formula & space group & system & method & result \\
\hline
Pd4Cu3Sn2 & C2/m & -2% biaxial strain in the (100) plane & BLYP & density of electronic states g(E) within roughly 0.2 eV on either side of the Fermi level 0.287 states/eV per atom \\
CaCu$_3$O$_4$ & Pm$\bar{3}$n & - & PBEsol & spectral reflectance at 589 nm 22.96 %; RI at 589 nm 1.590; extinction coefficient at 589 nm 1.244; RI at 193 nm 1.508; extinction coefficient at 193 nm 1.035 \\